Within LDA, BaMnNiSbAs (C222_1, #20) is found to have a magnetic moment of 0.61 μB per atom. Within PET-OMAD-S (machine-learned potential), Hg5SeTe4 (I-4) is found to have a shear modulus (Hill average) of 11.70 GPa, a Young's modulus (Hill average) of 32.09 GPa, an elastic constant C11 of 54.06 GPa, an elastic constant C12 of 33.32 GPa, an elastic constant C13 of 37.28 GPa and an elastic constant C33 of 49.26 GPa.